Q: What does r2SCAN meta-GGA give for CdSnO2 (cadmium tin oxide) (P4/nmm, tetragonal)?
A: The density of states within about 0.2 eV of the Fermi energy is 0.171 states/eV per atom.